Calculated properties

Interstitial Li atom at an intrinsic stacking fault (ISF) on (111) in cubic AlSb (aluminum antimonide) (F-43m) (charge +1, relative to its lowest site in the bulk on the polar fault's lower-energy side) was studied in HSE06 on r2SCAN geometries (VASP) (remark: not checked against measurements; uncertain by about 0.005 eV from the potential step across the fault), where its E_site (1.7 Å from the fault midplane toward the cation face, neighbors: 3 Al + 3 Sb) equals -0.012 eV. The indium impurity atom on the (111) facet of cubic Al (aluminum) (Fm-3m) (unreconstructed, with the B step (close-packed, with a triangular microfacet), on the vicinal (332) surface with terraces 13.1 Å wide, one In per 8.5 Å of step, relative to In in place of a top-layer Al atom in the terrace's middle) was studied in RPBE on rescaled PBEsol geometries (remark: not checked against measurements), where its substitutional site energy at a step-edge Al position equals -0.31 eV, its E_site (solute replacing top-layer Al at the step foot) equals 0.39 eV, its site energy as a step-attached adatom (extra Al atom referenced to the bulk) equals -0.31 eV and its E_site (solute adatom on the terrace, μ_Al = E_bulk per atom) equals 0.03 eV. Ru_Al at the (111) CTB in cubic Al3Sc (scandium trialuminide) (Pm-3m) (a mirror twin, relative to its site in the bulk) was studied in r2SCAN (VASP) (remark: not checked against measurements), where its segregation energy at a site with 8 aluminum and 4 scandium neighbours, 0.0 Å from the fault centre equals -0.209 eV, its segregation energy at a site with 8 aluminum and 4 scandium neighbours, 2.3 Å from the fault centre equals 0.047 eV and its segregation energy at a site with 8 aluminum and 4 scandium neighbours, 4.7 Å from the fault centre equals 0.004 eV. C on Ga's site at the coherent twin boundary on (111) in GaP (F-43m) (a rotation twin, charge +1, relative to its site in the bulk on the polar fault's lower-energy side) was studied in r2SCAN (VASP) (remark: not checked against measurements; uncertain by about 0.005 eV from the potential step across the fault), where its relative defect energy ΔE at a hexagonal (h) site 1.2 Å from the fault mid-plane towards the anion-polar face equals 0.049 eV, its E_site at d = 2.0 Å from the fault center (cation-face side, cubic layer) equals -0.032 eV, its relative energy of the site in a cubic-stacked layer 4.3 Å from the fault centre towards the anion-terminated face equals 0.020 eV, its E_site at d = 5.1 Å from the fault center (cation-face side, cubic layer) equals 0.001 eV and its relative energy of the site in a cubic-stacked layer 7.5 Å from the fault centre towards the anion-terminated face equals 0.002 eV. The N-on-Si substitutional defect at the (0001)-plane I3 (T2) SF in hexagonal Si (silicon) (P6_3/mmc) (charge +1, relative to its site in the bulk) was studied in HSE06 on r2SCAN geometries (VASP) (remark: not checked against measurements), where its site energy at 1.2 Å from the fault center (hexagonal stacking) equals -0.026 eV, its segregation energy in a cubic-stacked layer 2.0 Å from the fault centre equals -0.018 eV and its segregation energy in a cubic-stacked layer 4.3 Å from the fault centre equals -0.020 eV. Within PBEsol on rescaled r2SCAN geometries (VASP), Sc on Al's site at the intrinsic stacking fault on (111) in AlN (F-43m) (charge 0, relative to its site in the bulk) (remark: not checked against measurements) is found to have a site energy at 0.3 Å from the fault center toward the cation face (hexagonal stacking) of -0.050 eV, a relative defect energy ΔE at a hexagonal (h) site 2.2 Å from the fault mid-plane towards the anion-polar face of 0.017 eV and an E_site at d = 2.8 Å from the fault center (cation-face side, cubic layer) of -0.083 eV. Within r2SCAN (VASP), interstitial Li atom at a coherent twin interface on the (111) plane of cubic GaAs (gallium arsenide) (F-43m) (a rotation twin, charge +1, relative to its lowest site in the bulk on the polar fault's lower-energy side) (remark: not checked against measurements; uncertain by about 0.005 eV from the potential step across the fault) is found to have a segregation energy at a site with 3 arsenic and 3 gallium neighbours, 0.0 Å from the fault centre of -0.014 eV, an E_site (0.1 Å from the fault midplane toward the cation face, neighbors: 1 As + 1 Ga) of 0.485 eV, a site energy at 1.7 Å from the fault center toward the anion face, next to 3 As and 3 Ga of 0.516 eV, an E_site (2.9 Å from the fault midplane toward the cation face, neighbors: 4 Ga + 6 As) of 0.121 eV, a defect site energy at a distance of 2.9 Å from the central plane of the fault in the anion-face direction (coordination: 4 As) of -0.014 eV and a site energy at 3.7 Å from the fault center toward the anion face, next to 4 Ga and 6 As of 0.129 eV. Within RPBE on rescaled PBEsol geometries, the tin impurity atom on the (111) facet of cubic Co (cobalt) (Fm-3m) (unreconstructed, with the B step (close-packed, with a triangular microfacet), on the vicinal (332) surface with terraces 11.3 Å wide, one Sn per 7.3 Å of step, relative to Sn in place of a top-layer Co atom in the terrace's middle) (remark: not checked against measurements) is found to have a substitutional site energy at a step-edge Co position of -0.38 eV, an E_site (solute replacing top-layer Co at the step foot) of 1.34 eV, a site energy as a step-attached adatom (extra Co atom referenced to the bulk) of -0.06 eV and an E_site (solute adatom on the terrace, μ_Co = E_bulk per atom) of 0.40 eV. The bismuth impurity atom on the (100) facet of cubic Cu (copper) (Fm-3m) (unreconstructed, with the step along [011], on the vicinal (9 -1 1) surface with terraces 11.4 Å wide, one Bi per 7.6 Å of step, relative to Bi in place of a top-layer Cu atom in the terrace's middle) was studied in r2SCAN+rVV10 on rescaled PBEsol geometries (remark: not checked against measurements), where its substitutional site energy at a step-edge Cu position equals -0.19 eV, its site energy as a step-attached adatom (extra Cu atom referenced to the bulk) equals -0.08 eV and its E_site (solute adatom on the terrace, μ_Cu = E_bulk per atom) equals 0.23 eV.